Simulation summary

Sc3TeSe [P21/m]
functional: r²SCAN
bulk modulus: 71 GPa